* Y12Co5Hg [Immm]: r²SCAN elongation of the Wulff shape 1, equilibrium crystal shape (ECS) flatness 1.1, fraction of the Wulff shape covered by the predominant {hkl} family 17 %, area-averaged γ of the equilibrium crystal shape (ECS) 1.128 J m-2, formation energy ΔEf for a 5 nm crystallite 0.075 eV/atom, sphericity Ψ of the equilibrium particle shape 0.96
* ZrTaN [P4/nmm]: r²SCAN rigidity modulus 103 GPa, Young's modulus E 269 GPa
* Sc3Hf4N8 [C2/m]: r²SCAN (remark: 100% if the elements aren't told apart) fraction of the Wulff shape covered by the predominant {hkl} family 34 %
* Sr₃Ga₃N₅ [P-1, no. 2]: r²SCAN mean linear thermal expansion coefficient at 300 K within the full quasi-harmonic approximation (r2SCAN) 8.7 ×10⁻⁶ K⁻¹, degree of cancellation of the positive thermal expansivity contribution by negative-γ phonon modes at T = 300 K (r2SCAN meta-GGA) 0.00 %